Calculated properties

crystal, space group, functional, ΔE_mix vs. Cm Cd2Zn4STe5 and Cm Cd2Zn4SSe5 [meV/atom]
Cd2Zn4STeSe4, #8, DFT-HSE06, 10.98